Formula; Symmetry; Functional; Remark; Mixing energy relative to CsPbI3 and CsGeI3 in the P4/mbm structure [meV/atom]
Cs2PbGeI6; P4/m; PBE; doubtful: the cell and its end members may not have kept one structure; 7.330